Calculated properties

Crystal  Symmetry  System  Theory  Remark  Result
sphalerite zinc telluride  -  complex formed by a substitutional chlorine impurity at the tellurium site and a substitutional aluminum impurity at the zinc site  r2SCAN meta-GGA  the host may rearrange around Al_Zn–Cl_Te(0); Al_Zn–Cl_Te can rearrange into a lower defect  metastable (1+/0) defect level above the top of the valence band 0.71 eV
hafnium(IV) oxide  Pca2₁, no. 29  complex formed by a substitutional tantalum impurity at the hafnium site and a substitutional magnesium impurity at the hafnium site  r2SCAN meta-GGA  the host may rearrange around Mg_Hf–Ta_Hf(+1)  metastable (1+/0) defect level above the top of the valence band 0.43 eV
hafnium zirconate  Pc, no. 7  complex formed by a substitutional lanthanum impurity at the hafnium site and a substitutional aluminum impurity at the zirconium site, an ordered alloy  HSE06 hybrid DFT  the host may rearrange around Al_Zr–La_Hf(0)  metastable (0/1-) defect level above the top of the valence band 1.84 eV; metastable (0/1-) defect level below the bottom of the conduction band 3.74 eV
tetragonal germanium(IV) oxide  -  complex formed by an oxygen vacancy defect and a substitutional antimony impurity at the germanium site  HSE06 hybrid DFT  -  metastable (3+/2+) defect level above the top of the valence band 1.25 eV; metastable (3+/2+) defect level below the bottom of the conduction band 2.49 eV; metastable (2+/1+) defect level above the top of the valence band 1.18 eV; metastable (2+/1+) defect level below the bottom of the conduction band 2.56 eV
cubic diamond (carbon)  -  complex formed by a sulfur substitutional and a nitrogen substitutional  r2SCAN meta-GGA  -  metastable (1+/0) defect level above the top of the valence band 3.67 eV
hexagonal gallium mononitride  -  complex formed by a substitutional lithium impurity at the gallium site and a substitutional arsenic impurity at the nitrogen site  HSE06 hybrid DFT  As_N–Li_Ga(+2) can rearrange into a lower defect; As_N–Li_Ga(+2) has rearranged away from the named sites; As_N–Li_Ga can rearrange into a lower defect  metastable (3+/2+) defect level above the top of the valence band 0.00 eV; metastable (3+/2+) defect level below the bottom of the conduction band 3.20 eV
hexagonal lanthanum sesquioxide  P-3m1, no. 164  complex formed by an oxygen interstitial and a substitutional yttrium impurity at the lanthanum site  r2SCAN meta-GGA  -  metastable (2+/1+) defect level above the top of the valence band 0.45 eV; metastable (1+/0) defect level above the top of the valence band 0.06 eV; metastable (0/1-) defect level above the top of the valence band 1.97 eV; metastable (1-/2-) defect level above the top of the valence band 0.98 eV
α-Al2O3  R-3c  Hf on Al's site next to interstitial H  HSE06 hybrid DFT  -  metastable (2+/1+) defect level above the top of the valence band 5.40 eV; metastable (2+/1+) defect level below the bottom of the conduction band 2.70 eV; metastable (1+/0) defect level above the top of the valence band 3.16 eV; metastable (1+/0) defect level below the bottom of the conduction band 4.95 eV
indium gallium zinc oxide  P2/m, no. 10  gallium vacancy defect, an ordered alloy  PBE0  the host may rearrange around v_Ga(0); v_Ga can rearrange into a lower defect  metastable (0/1-) defect level above the top of the valence band 2.24 eV
2H-aluminium nitride  -  complex formed by a substitutional hafnium impurity at the aluminum site and a substitutional germanium impurity at the aluminum site  HSE06 hybrid DFT  -  metastable (2+/1+) defect level above the top of the valence band 4.16 eV; metastable (2+/1+) defect level below the bottom of the conduction band 1.44 eV; metastable (1+/0) defect level above the top of the valence band 3.66 eV; metastable (1+/0) defect level below the bottom of the conduction band 1.94 eV
α-quartz silicon(IV) oxide  -  complex formed by a substitutional magnesium impurity at the silicon site and a substitutional arsenic impurity at the silicon site  r2SCAN meta-GGA  As_Si–Mg_Si(-3) has rearranged away from the named sites; the host may rearrange around As_Si–Mg_Si(-3); As_Si–Mg_Si(-3) may not be converged  metastable (2-/3-) defect level above the top of the valence band 5.44 eV
monoclinic zirconium(IV) oxide  P2₁/c, no. 14  complex formed by a zirconium vacancy defect and a substitutional germanium impurity at the zirconium site  HSE06 hybrid DFT  the host may rearrange around Ge_Zr–v_Zr(-2)  metastable (1-/2-) defect level above the top of the valence band 1.76 eV; metastable (1-/2-) defect level below the bottom of the conduction band 3.45 eV; metastable (2-/3-) defect level above the top of the valence band 2.35 eV; metastable (2-/3-) defect level below the bottom of the conduction band 2.86 eV
hafnon (hafnium(IV) silicate)  -  silicon vacancy defect  r2SCAN meta-GGA  v_Si can rearrange into a lower defect  metastable (1-/2-) defect level above the top of the valence band 2.42 eV; metastable (2-/3-) defect level above the top of the valence band 1.89 eV
beta-gallium sesquioxide  C2/m, no. 12  complex formed by a substitutional sulfur impurity at the oxygen site and a substitutional chlorine impurity at the oxygen site  r2SCAN meta-GGA  Cl_O–S_O(+5) may not be converged  metastable (5+/4+) defect level above the top of the valence band 0.43 eV
4H-carborundum  -  complex formed by the fluorine interstitial and a substitutional titanium impurity at the silicon site  HSE06 hybrid DFT  -  metastable (1+/0) defect level above the top of the valence band 2.42 eV; metastable (1+/0) defect level below the bottom of the conduction band 0.72 eV; metastable (0/1-) defect level above the top of the valence band 0.09 eV; metastable (0/1-) defect level below the bottom of the conduction band 3.05 eV
disilicon dinitride oxide  Cmc2₁, no. 36  complex formed by a substitutional phosphorus impurity at the silicon site and a substitutional aluminum impurity at the silicon site  r2SCAN meta-GGA  -  metastable (0/1-) defect level above the top of the valence band 5.41 eV; metastable (1-/2-) defect level above the top of the valence band 3.93 eV